DFT results

Within HSE06 + SOC, GaAs0.4375Sb0.5625/In0.5625Al0.4375As on InP(110) is found to have a conduction band offset (In0.5625Al0.4375As relative to GaAs0.4375Sb0.5625) of -0.078 eV, a valence band offset (GaAs0.4375Sb0.5625 relative to In0.5625Al0.4375As) of 0.682 eV, a calculated band gap of GaAs0.4375Sb0.5625 of 0.695 eV and a calculated band gap of In0.5625Al0.4375As of 1.299 eV.
Within r²SCAN, a TiB2 contact to β-Ga2O3(100) is found to have an interface energy E_int of -0.48 J m-2.